Task: estimate the r²SCAN+rVV10 result for BiNF (R3m, rhombohedral).
Answer: plasma frequency along a 2.19 eV, plasma frequency along b 2.19 eV, plasma frequency along c 0.55 eV and highest plasma frequency of any direction 2.19 eV